DFT results

According to optB88-vdW//rev-vdW-DF2, MoOBr₂(a) → MoBr₂(a) + O(a) on the Si-terminated (110) face of Mo₅Si₃ (remark: the same calculation in rev-vdW-DF2 missed its lab check; the saddle has no imaginary mode on a rigid slab; the barrier may be too low, as DFT didn't follow the whole path) has an activation energy from the adsorbed reactant of 0.13 eV.
At the r²SCAN level, the monoclinic β polymorph of Ga₂O₃ (C2/m) with Ga-site Sc doping (site fraction 8.33%, dopant density 3.2×10²¹/cm³) (periodic neutral impurity centers, 6 O in the first coordination shell, pristine r2SCAN lattice vectors, non-SOC calculation) (remark: the same calculation in HSE06 missed its lab check) shows a calculated ΔEg on doping (host-like band edges) of 0.315 eV.
At the r2SCAN+rVV10 level, the reaction O-H* + WF6 → O-WF5* + HF (first ligand exchange) on α-cristobalite SiO2(101) with 4.9 single silanols per nm² (1.63 nm² cell) shows a W–O distance for the bond formed in the reaction, in the product of 1.83 Å.
At the r²SCAN level, GaN (space group P63mc) (wurtzite structure, in shear on (0001) along [2-1-10], other stresses relaxed) shows a shear-induced dilatation at 1.4% shear strain of 0.0 %, a shear-induced dilatation at 3.5% shear strain of 0.0 %, a shear-induced dilatation at 7% shear strain of -0.1 %, a shear-induced dilatation at 10.5% shear strain of -0.2 %, a shear-induced dilatation at 14% shear strain of -0.4 % and a shear-induced dilatation at 17.5% shear strain of -0.7 %.
At the ωB97M(2)//PBE0-D3(BJ) level, the gas-phase reaction Ru(iPr-amd)2 + H2O → Ru(OH)(iPr-amd) + HiPr-amd (iPr-amd: N,N'-diisopropylacetamidinato) (remark: not checked against measurements; the saddle lies below the separated products; the barrier from the reactants' complex may be much higher) shows a ΔH‡ (298 K), one step, relative to separated reactants of 5.7 kJ mol⁻¹.
According to optB88-vdW//rev-vdW-DF2, the reaction Ir(CH3C(O)CC(CH3)O)(acac)2* → Ir(acac)2* + CH3C(O)CC(CH3)O* on Ir(211) (acac: acetylacetonate) (remark: the same calculation in rev-vdW-DF2 missed its lab check; the barrier may be too low, as DFT didn't follow the whole path) has an activation energy from the adsorbed reactant of 0.43 eV.
According to ωB97M-V//ωB97X-D3(BJ), the gas-phase dissociation BH(NEtMe)⁻ → B(NEtMe) + H⁻ (remark: not checked against measurements; the ion is at best metastable) has a dissociation energy at 0 K of 2.07 eV.
According to transition-state theory on optB88-vdW//r2SCAN+rVV10, RuO4 adsorbed on a full inhibitor layer of trichloro(propyl)silane (bound by Si(nPr)Cl3 → SiC3H7Cl* + 2 Cl*; 1.3 per nm²), less one molecule per cell, on clean Ru(0001) surface (1.57 nm² supercell, gas pressure 10 Pa) (remark: not checked against measurements; with estimated vibrations) has a lg θeq for molecular adsorption at 250 °C, with no reactions considered of 0.0.
According to RPBE on r2SCAN geometries, Ru migration by the interstitial mechanism in CoSi2 (space group Fm-3m) (remark: not checked against measurements) has a 3D migration barrier of 2.44 eV and a solution energy at the highest saddle point, relative to bulk Ru of 2.03 eV.
According to rev-vdW-DF2//r2SCAN+rVV10, HBr adsorbed on fluorinated wurtzite ZnO(10-10), with 11.9 F per nm² (coverage 0.75 per nm², intact) (remark: not checked against measurements; the surface is metastable, as it has a lower form; at best metastable, as a reacted form is lower in r2SCAN+rVV10) has an adsorbate binding energy Eb (more negative = stronger binding) of -0.30 eV.
According to HSE, polar o-ZrO₂ with 9.38% of the cations replaced by Ge (relaxed lattice parameters and positions (zero stress), one Zr₂₉Ge₃O₆₄ SQS, no configurational averaging) (remark: not checked against measurements; the polar phase is strongly distorted) has a calculated Eg (counting any defect levels) of 5.66 eV.
According to CCSD(T)//ωB97X-D3(BJ), dissociative electron capture by gaseous CClI₃ to give CI₃ + Cl⁻ (remark: not checked against measurements) has a thermochemical onset at 0 K of -0.77 eV.
According to a collision-limit estimate on ωB97M-V//PBE0-D3(BJ), the gas-phase reaction CH3Br → CH3 + Br (remark: not checked against measurements) has a log₁₀ of the upper-bound high-pressure-limit rate coefficient in s⁻¹ at 200 °C of -14.9, a log₁₀ of the upper-bound high-pressure-limit rate coefficient in s⁻¹ at 300 °C of -9.4 and a log₁₀ of the upper-bound high-pressure-limit rate coefficient in s⁻¹ at 400 °C of -5.5.
At the BEEF-vdW on rev-vdW-DF2 geometries level, an ordered monolayer of the sulfonic acid C6H6O3S (R-SO3H → RSO3* + H*, R = phenyl, H* on a surface anion) on pristine m-HfO₂(1̄11) (coverage 4.58 molecules nm⁻², 2 per surface cell) (remark: not checked against measurements) shows an energy change per molecule on reaction of the gas with the uncoated surface (negative if energy is released) of -1.94 eV.
According to DFT-LDA, wurtzite Ga0.75Sc0.25N with Al on 50% of the cation sites (stress-free, one quasi-random Al24Sc12Ga12N48 cell) (remark: not checked against measurements) has an ε11^S (static, ⊥ c) of 9.83 and a static k value along c at fixed strain of 12.71.
At the transition-state theory on r2SCAN+rVV10 level, the reaction imidazole → C3H3N2* + H* (by C-H scission) on clean Mo(110) surface (1.12 nm² supercell, gas pressure 10 Pa) (remark: this method missed its lab check on sticking probabilities; an upper limit; no saddle was found) shows a log10 of the fraction of impinging molecules that react at 250 °C of 0.0.
At the r2SCAN+rVV10 level, a shorted PbTiO₃-based FeCAP (P4mm phase, (001) orientation) with Pt(001) electrodes (17 cation planes thick, ending in PbO, fcc Pt strained to fit the film, abrupt single-domain model, with La in place of all the outermost cations at its top interface, polarized away from the top interface, at the interface that the polarization points toward) (remark: not checked against measurements) shows a film–electrode spacing, measured from the outermost cations to the first electrode plane of 2.68 Å, an electrode rumpling (first atomic layer) of 0.01 Å, a Bader charge per unit area of the electrode half nearer the interface of -2.02 e/nm², an average Bader charge of the film's outermost O atoms of -1.16 e and a maximum protrusion of film oxygen beyond the film's outermost cations of -0.43 Å.
According to RPBE + dilute-defect thermodynamics, a Zr monovacancy in ZrAl (space group Cmcm) (remark: not checked against measurements) has a low-T effective defect formation energy, E_f^eff, for the on-stoichiometry crystal of 2.78 eV.
According to HSE06 on r2SCAN geometries, an O atom (bonded to 2 In and 1 Ga; 2.52 Å from the defect) at interstitial H (charge -1; as H on metal; nearest metals Ga at 1.7 Å, Ga at 2.2 Å, In at 2.3 Å, In at 2.9 Å and Ga at 3.1 Å) in amorphous indium-gallium oxide (1:1 In:Ga) (remark: such values missed their lab check; a learned potential made the glass; usually not the lowest form at this charge; includes a lasting rearrangement of the glass) has a ¹⁷O quadrupolar coupling constant C_Q of 3.80 MHz.
According to ωB97M-V//ωB97X-D3(BJ), the gas-phase RuF₅···Al(CH₃)₃ adduct formed prior to ligand exchange to Ru(CH₃)F₄ and Al(CH₃)₂F (S = 3/2) (remark: not checked against measurements) has a ΔH_298 with respect to the isolated reactants of -182.5 kJ mol⁻¹.
At the r2SCAN ΔSCF on r2SCAN+rVV10 geometries level, a surface Al atom (bonded to 6 Ni and 4 Al, and to Cl of the adsorbate; level with the adsorbate-free surface's top heavy atom) beside reacted Si2Cl6 (split into Cl5Si2 (on Ni) and Cl (on Al and Ni)) on pristine NiAl (110) facet (adsorbate coverage of 1.08 per nm²) (remark: its lab check passed, but had no case like this; other products may be lower) shows a ΔEB(Al 2p3/2) relative to the substrate line of 0.53 eV, an initial-state contribution to the Al 2p3/2 core-level shift relative to the substrate peak of 0.63 eV and a final-state relaxation term in BE(Al 2p3/2) − BE(substrate Al 2p3/2) of -0.10 eV.
According to LAK + Boltzmann transport with a constant relaxation time, LaPd₂Al₃ (space group P6/mmm) (r2SCAN-optimized geometry) (remark: the same calculation in r2SCAN missed its lab check on Hall coefficients for a constant mean free path) has an initial slope dρ_H/dB of the ordinary Hall resistivity for B ∥ a at 295 K (negative if electron-like) of -0.032 ×10⁻¹⁰ m³/C, a low-field ordinary Hall coefficient RH at 295 K for B ∥ c of 0.376 ×10⁻¹⁰ m³/C and a low-field ordinary Hall constant at 295 K, averaged over field directions (positive if hole-like) of 0.104 ×10⁻¹⁰ m³/C.
According to HSE06 on r2SCAN geometries, an extra Al atom in amorphous AlN (charge 0, mean over cells' lowest sites) (remark: not checked against measurements; a learned potential made the glass; charge or spin leaves the guest in some cells; an electronic state is unsure) has an insertion energy relative to an isolated Al atom of -2.51 eV.
At the PBEsol ΔSCF on HSE06 geometries level, an O atom (bonded to 2 Al at 1.77 to 1.78 Å and 1 Ga at 1.91 Å; 1.2 Å into the amorphous Al2O3 from the interface) in a stack of amorphous Al2O3 on β-Ga2O3(-201) (remark: atoms' shifts narrowly missed their lab check; one small model of the interface; the glass has partly ordered; includes this model's interface dipole) shows an O 1s photoemission peak shift on the binding-energy scale, measured from the mean position inside the β-Ga₂O₃ of 0.46 eV, an initial-state part of the O 1s shift (relative to the mean line inside the β-Ga2O3) of -0.34 eV and a final-state (screening) part of the O 1s shift (relative to the mean line inside the β-Ga2O3) of 0.80 eV.